SOGGA gives substitutional Pb on the Ta site in TaW7 (space group P4/mmm) (1 in 4) (remark: doubtful: it includes the strain energy of another functional's geometry) a substitutional energy of 3.67 eV. HISS gives the Pd7SnGe2(100) surface (space group I4/mmm) (8.0 Å film) a calculated VBM–CBM gap of 0.00 eV. PBEsol+DMFT gives Sn substituting for Bi in BiInNi2O6 (space group R3) (1 in 4) a largest screened d-shell local moment in the paramagnetic phase of 1.633 μ_B and a maximum instantaneous local moment of a d shell of 1.782 μ_B. SevenNet-l3i5 (machine-learned potential) gives orthorhombic LaInO3 (space group Pnma) a heat of formation of -2.52 eV per atom. GW (G₀W₀@r2SCAN) gives a (001)-oriented surface of Li2O (dilithium oxide) (space group P42/mnm) (18.4 Å film) (remark: doubtful) a calculated smallest direct gap of 5.568 eV. PBEsol gives a (11-20) film of SrCuAs (about 8 Å thick (on the ordered crystal's own axes), with Bi for the outermost As) an average distance from each atom to its closest neighbor of 2.620 Å, a z_max − z_min of the atomic positions of 7.131 Å and a nearest-neighbor distance between a substituted site and the rest of the film of 2.496 Å. r²SCAN predicts that substitutional Sn on the In site (site 1 of 2) in In4GaAlAs6 (space group C222) (1 in 8) has a cell parameter a of 5.990 Å, a b-axis length of 17.98 Å, a c lattice constant of 5.982 Å, an average nearest-neighbor distance at the 4-coordinate dopant site of 2.663 Å and a change in cell volume per atom of 1.397 %. r²SCAN predicts that the Hf3Mn2Ag(110) surface (space group P4/mmm) (8.8 Å film) has an electronic density of states near the Fermi level (within about 0.2 eV) of 0.792 states/eV per atom, a degree of spin polarisation around EF of -45.02 % and a highest spin magnetic moment among all atomic sites of 2.950 μ_B. r²SCAN predicts that substitutional In on the Sn site in SnGeSi4 (space group P-3m1) (1 in 6) has a substitutional energy of 0.09 eV. r²SCAN gives Pb2Si7C (space group Cm) a cell parameter a of 6.783 Å, a b-axis length of 3.915 Å, a c lattice constant of 16.32 Å, a density ρ of 4.822 g/cm³, an average distance from each atom to its closest neighbor of 2.283 Å and a mean interatomic distance between lead and its 4 nearest neighbouring atoms of 2.522 Å. PBEsol predicts that the neutral Pt vacancy (next to 2 Al, 2 Mo, 2 Nb and 6 Pt) in NbMo2Pt4Al4 (space group Cm) (33-atom cell, from the pure elements) has a defect formation enthalpy ΔHf of 2.32 eV. r²SCAN predicts that S substituting for Se in Sc4Sb3Se (space group Pmm2) (1 in 4) has a cell parameter a of 4.077 Å, a b-axis length of 6.811 Å, a c lattice constant of 7.085 Å, an average nearest-neighbor distance at the 6-coordinate dopant site of 2.819 Å and a change in cell volume per atom of -0.643 %. PBEsol gives Pt substituting for Cu in UCu2As2 (space group P-3m1) (1 in 12) a substitutional energy of -0.28 eV. HSE06 predicts that a (11-20)-oriented surface of CaGeO3 (calcium metagermanate) (space group R-3) (7.7 Å film) has a calculated smallest direct gap of 4.375 eV. PET-OMat-S (machine-learned potential) predicts that SnGe6Se2S3Te2 (space group Imm2) has a volume of 25.0 Å³ per atom. MACE-MPA-0 (machine-learned potential) gives Ge substituting for Al (site 1 of 2) in RhNiAl2 (space group P4/mmm) (1 in 12) a substitutional energy of 1.33 eV. PBEsol predicts that La3GaAl4O12 (space group Cm) has a volume of 13.1 Å³ per atom. optB88-vdW predicts that the FePt2Ni2(11-20) surface (space group R3m) (8.0 Å film) has an electronic density of states near the Fermi level (within about 0.2 eV) of 1.374 states/eV per atom, a degree of spin polarisation around EF of -65.02 % and a highest spin magnetic moment among all atomic sites of 3.134 μ_B. Experiment gives bulk CdS (P63mc) a band gap of 2.4 eV (bulk). PBEsol gives a (010)-oriented surface of CdS (cadmium monosulfide) (space group Pmmn) (6.4 Å film) a calculated smallest direct gap of 1.719 eV. MACE-MPA-0+D3(BJ) (machine-learned potential) predicts that ordered K1.75Rb0.25PdSSe (space group P1) has a B0 of 33 GPa. r²SCAN gives ZrPd2Zn2 (space group P4/mbm) (remark: doubtful) an electronic density of states near the Fermi level (within about 0.2 eV) of 0.600 states/eV per atom. HSE06 gives the (001) surface of Tl2HgBr4 (space group C2/m) (14.8 Å film) a calculated smallest direct gap of 3.180 eV. HSE06 gives the (100) surface of AuSn5P4 (space group I4/mmm) (7.8 Å film) (remark: doubtful: it includes the strain energy of another functional's geometry) a γ_surf of 0.45 J/m^2. optPBE-vdW gives a neutral Ge-on-Sn antisite defect (site 4 of 7) in ordered Sn0.4375Ge0.5625 (space group P1) (32-atom cell, Sn-rich) (remark: doubtful: it includes the strain energy of another functional's geometry) a defect formation enthalpy ΔHf of -0.37 eV.